formula & symmetry & functional & remark & top optical phonon [cm⁻¹] \\
\hline
Ti$_2$NbZn & Fm$\bar{3}$m & PET-OMat-S (machine-learned potential) & without LO-TO splitting & 230 \\